First-principles data

| Formula | Space group | Case | Method | Defect formation enthalpy ΔHf [eV] |
|---|---|---|---|---|
| MoPt9Cu2 | P4/mmm | neutral Pt vacancy (site 3 of 4), 48-atom supercell, referenced to the pure elements | PET-MAD-S 1.6 (machine-learned potential) | 1.60 |